{"compound": "LiZrCu4", "space_group": "F-43m", "method": "MS-PBEl", "heat of formation [eV per atom]": -0.13}
{"compound": "HfSi2", "space_group": "P6222", "method": "rVV10", "heat of formation [eV per atom]": -0.35}